At the r²SCAN+U level, CuAuCrO5 (P2_1/m, no. 11) shows a V/N of 14.3 Å³/atom.